DFT results

1. monoclinic Pd3Cd4 (C2/m): PET-OMat-S (machine-learned potential) lowest optical phonon at the zone centre (negative if imaginary) 36.77 cm⁻¹